SnSiO4 [Fmmm] by TPSS → average electron effective mass 0.54 m₀
InGa2Al3AsP5 [Cm] by PBEsol → average electron effective mass 0.22 m₀
GeSiN₂O [#8] by PBE → average electron effective mass 0.45 m₀
alpha-HgI2 [P42/nmc], sheet, 1 layer by r2SCAN+D3(BJ) → average electron effective mass 0.46 m₀
Na₃Ba₃BiP₂ [#174] by PBE+D3(BJ) → average electron effective mass 0.22 m₀
hafnium tetrabromide (HfBr₄) [#13] by r2SCAN+D3(BJ) (remark: doubtful) → average electron effective mass 2.49 m₀
ordered BiSbSe₁.₅Te₀.₂₅S₁.₂₅ [#6] by PBEsol+D3 → average electron effective mass 0.32 m₀
Pt₃Se₂S₄, two-dimensional crystal by PBE (remark: doubtful) → average electron effective mass 0.37 m₀
ordered Mg₀.₄Zn₀.₆O [#8] by PBEsol → average electron effective mass 0.24 m₀
BaCaPt₃O₈ [#160] by PBE → average electron effective mass 1.96 m₀
In3Ga3S2Se4 [Cm] by r2SCAN+D3(BJ) → average electron effective mass 0.17 m₀
PbSe [Cmcm], sheet, 4 layers by optB88-vdW (remark: doubtful) → average electron effective mass 0.13 m₀
BiSb₅Te₉ [#8], two-dimensional crystal, number of layers: 1 by LDA → average electron effective mass 0.09 m₀
WSSe [#8], two-dimensional crystal, 3 monolayers by rev-vdW-DF2 (remark: doubtful) → average electron effective mass 0.62 m₀
GeSiO4 [I41md] by PBEsol → average electron effective mass 0.34 m₀
BiSbAs₂O₁₀ [#2] by BLYP → average electron effective mass 0.64 m₀